DFT results

With DFT-PBE, we obtain for a (101̄0)-oriented surface of thallium monoselenide (TlSe) (space group P6₃/mmc, no. 194) (9.0 Å thin film) a density of electronic states g(E) within roughly 0.2 eV on either side of the Fermi level of 0.543 states/eV per atom. With r2SCAN+rVV10, we obtain for a (010)-oriented surface of Al₆CuNi₅ (space group Cmmm, no. 65) (6.1 Å thin film) (remark: doubtful: it includes the strain energy of another functional's geometry) a specific surface energy of 1.98 J/m².